| Formula | Symmetry | System | Method | Remark | Result |
|---|---|---|---|---|---|
| Ba4HfTi3O12 | I4mm | electrons | HSE06 + spin-orbit coupling | - | Seebeck coefficient at 600 K (doping 1e+18 per cm³) -616 μV/K; Seebeck coefficient at 600 K (doping 1e+19 per cm³) -419 μV/K; Seebeck coefficient at 600 K (doping 1e+20 per cm³) -233 μV/K; Seebeck coefficient at 600 K (doping 1e+21 per cm³) -109 μV/K |
| Ag3Ga(PO4)2 | C2/m | holes | HSE06 + spin-orbit coupling | - | Seebeck coefficient at 600 K (doping 1e+18 per cm³) 790 μV/K; Seebeck coefficient at 600 K (doping 1e+19 per cm³) 591 μV/K; Seebeck coefficient at 600 K (doping 1e+20 per cm³) 393 μV/K; Seebeck coefficient at 600 K (doping 1e+21 per cm³) 192 μV/K |
| ZrHf₂Se₆ | C2/m, no. 12 | valence-band holes | HSE06 + spin-orbit coupling | - | Seebeck coefficient at 600 K (doping 1e+18 per cm³) 515 μV/K; Seebeck coefficient at 600 K (doping 1e+19 per cm³) 324 μV/K; Seebeck coefficient at 600 K (doping 1e+20 per cm³) 161 μV/K; Seebeck coefficient at 600 K (doping 1e+21 per cm³) 56 μV/K |
| GeTe₂O₆ | P2₁/c, no. 14 | valence-band holes | r2SCAN + spin-orbit coupling | - | Seebeck coefficient at 600 K (doping 1e+18 per cm³) 764 μV/K; Seebeck coefficient at 600 K (doping 1e+19 per cm³) 566 μV/K; Seebeck coefficient at 600 K (doping 1e+20 per cm³) 369 μV/K; Seebeck coefficient at 600 K (doping 1e+21 per cm³) 181 μV/K |
| Be₁₇Nb₂ | R-3m, no. 166 | conduction-band electrons | r2SCAN + spin-orbit coupling | The undoped crystal's own electrons and holes change the coefficient by 10 μV/K or more up to 10²¹ per cm³ at 300 K, up to 10²¹ at 600 K and up to 10²¹ at 900 K, and the second set's often at heavier doping and lower temperature too. Those values, of which some even have their sign reversed, hang on the overlap, and on giving electrons and holes the same relaxation time | Seebeck coefficient at 600 K (doping 1e+18 per cm³) 8 μV/K; Seebeck coefficient at 600 K (doping 1e+19 per cm³) 8 μV/K; Seebeck coefficient at 600 K (doping 1e+20 per cm³) 8 μV/K; Seebeck coefficient at 600 K (doping 1e+21 per cm³) 13 μV/K |
| α-HgS | - | valence-band holes | r2SCAN + spin-orbit coupling | - | Seebeck coefficient at 600 K (doping 1e+18 per cm³) 719 μV/K; Seebeck coefficient at 600 K (doping 1e+19 per cm³) 521 μV/K; Seebeck coefficient at 600 K (doping 1e+20 per cm³) 324 μV/K; Seebeck coefficient at 600 K (doping 1e+21 per cm³) 137 μV/K |
| LiSbO₃ | Pnna, no. 52 | valence-band holes | HSE06 + spin-orbit coupling | - | Seebeck coefficient at 600 K (doping 1e+18 per cm³) 728 μV/K; Seebeck coefficient at 600 K (doping 1e+19 per cm³) 530 μV/K; Seebeck coefficient at 600 K (doping 1e+20 per cm³) 333 μV/K; Seebeck coefficient at 600 K (doping 1e+21 per cm³) 149 μV/K |
| CdPo | F-43m, no. 216 | conduction-band electrons | r2SCAN + spin-orbit coupling | The undoped crystal's own electrons and holes change the coefficient by 10 μV/K or more up to 10¹⁸ per cm³ at 300 K, up to 10¹⁹ at 600 K and up to 10¹⁹ at 900 K, and the second set's often at heavier doping and lower temperature too. Those values hang on the gap, and on giving electrons and holes the same relaxation time. r2SCAN can close a real gap. HSE06 gives these bands no gap | Seebeck coefficient at 600 K (doping 1e+18 per cm³) -55 μV/K; Seebeck coefficient at 600 K (doping 1e+19 per cm³) -92 μV/K; Seebeck coefficient at 600 K (doping 1e+20 per cm³) -49 μV/K |